When As substituting for Te in InGaSTe (P-6m2) (1 in 8) is calculated with r²SCAN+D3(BJ) (remark: doubtful), the total spin magnetic moment of the cell is 0.112 Bohr magnetons and the largest single-site spin moment (m_max) is 0.027 Bohr magnetons.
When a neutral H interstitial (Hᵢ) in ZrTiGe₂O₈ (Cm) (simulation box of 36 atoms) is calculated with GGA-PBEsol (remark: doubtful: the moment doesn't fit the electron count, so bands are partly filled on this k-mesh), the total spin magnetic moment of the cell is 0.778 Bohr magnetons and the largest single-site spin moment (m_max) is 0.305 Bohr magnetons.
We ran GGA-PBEsol on a neutral Ga interstitial (Gaᵢ) in SrGa₂B₂O₇ (Cmcm) (simulation box of 48 atoms) and found that its total spin magnetic moment of the cell is 1 Bohr magnetons and its largest single-site spin moment (m_max) is 0.126 Bohr magnetons.
We ran optB86b-vdW on a neutral Zr vacancy in ZrTiO4 (I41md) (36-atom cell) (remark: doubtful: the moment doesn't fit the electron count, so bands are partly filled on this k-mesh) and found that its total spin magnetic moment of the cell is 3.777 Bohr magnetons and its largest single-site spin moment (m_max) is 0.768 Bohr magnetons.
When Nb substituting for Ti in K2TiAs2 (Ibam) (1 in 6) is calculated with TASK, the total spin magnetic moment of the cell is 1 Bohr magnetons and the largest single-site spin moment (m_max) is 0.450 Bohr magnetons.
We ran HSE on the neutral Ba vacancy (V_Ba) (site 1 of 2) in Ba₃Fe₂InO₉ (P-3m1) (simulation box of 30 atoms) and found that its total spin magnetic moment of the cell is 16.62 Bohr magnetons and its largest single-site spin moment (m_max) is 3.428 Bohr magnetons.
When S substituting for Br in CsRbBrI (P4/mmm) (1 in 8) is calculated with WC, the total spin magnetic moment of the cell is 1 Bohr magnetons and the largest single-site spin moment (m_max) is 0.843 Bohr magnetons.
When a neutral He interstitial (Heᵢ) in BaMnWO₆ (P312) (simulation box of 27 atoms) is calculated with r²SCAN+rVV10, the total spin magnetic moment of the cell is 9 Bohr magnetons and the largest single-site spin moment (m_max) is 2.637 Bohr magnetons.
We ran GGA-PBEsol on Te substituting for Br in a sheet of YFBr2 (1 in 18) and found that its total spin magnetic moment of the cell is 1 Bohr magnetons and its largest single-site spin moment (m_max) is 0.625 Bohr magnetons.
We ran GGA-PBEsol on a substitutional Co impurity at the Mn site (Co_Mn) in τ-MnAl (site fraction 1/16) (remark: doubtful) and found that its total spin magnetic moment of the cell is 33.32 Bohr magnetons.
We ran SCAN on the neutral H vacancy (V_H) in SrH₄O₂I₂ (C2/m) (simulation box of 27 atoms) and found that its total spin magnetic moment of the cell is 1 Bohr magnetons and its largest single-site spin moment (m_max) is 0.398 Bohr magnetons.
We ran GGA-PBEsol on the neutral P vacancy (V_P) in LiMnPO₄ (Cmcm) (simulation box of 28 atoms) (remark: not the ground state) and found that its total spin magnetic moment of the cell is 15 Bohr magnetons and its largest single-site spin moment (m_max) is 3.154 Bohr magnetons.
We ran GGA-PBEsol on a substitutional S impurity at the Br site (S_Br) in Ba₂AuO₂Br (R-3m) (site fraction 1/4) and found that its total spin magnetic moment of the cell is 0.998 Bohr magnetons and its largest single-site spin moment (m_max) is 0.167 Bohr magnetons.
When Cu substituting for Mn in cubic perovskite TlMnCl3 (Pm-3m) (1 in 6) is calculated with r²SCAN+rVV10, the total spin magnetic moment of the cell is 4 Bohr magnetons and the largest single-site spin moment (m_max) is 4.471 Bohr magnetons.
When Cd9Al2Zn13O24 (P3) (far pair) is calculated with r²SCAN+rVV10 (remark: doubtful: the moment doesn't fit the electron count, so bands are partly filled on this k-mesh), the total spin magnetic moment of the cell is 0.592 Bohr magnetons and the largest single-site spin moment (m_max) is 0.032 Bohr magnetons.
When In substituting for Ge in orthorhombic MgGeN2 (Pna21) (1 in 8) is calculated with GGA-PBEsol, the total spin magnetic moment of the cell is 0.916 Bohr magnetons and the largest single-site spin moment (m_max) is 0.133 Bohr magnetons.